Crystal  Symmetry  Functional  Bulk modulus [GPa]
TiAgGa2  No. 123  PBEsol  121
YRhF6  No. 148  r2SCAN  17
La3CaMg2  P4/mmm  PBEsol  30
MoIr3  Pm-3m  PET-OMAD-S (machine-learned potential)  340